Simulation summary

1. a-InGaZnO$_{4}$ (cooling rate 3 K/ps), Zn atom (bonded to 5 O; 1.96 Å from the defect) at an O vacancy (charge +2; the missing O was bonded to 2 In, 1 Ga and 1 Zn; nearest metals Zn at 2.0 Å, In at 2.4 Å, Ga at 2.6 Å, In at 2.8 Å and Zn at 3.2 Å): LAK on r2SCAN geometries (remark: such values missed their lab check; a learned potential made the glass) ⁶⁷Zn quadrupolar coupling constant C_Q 25.3 MHz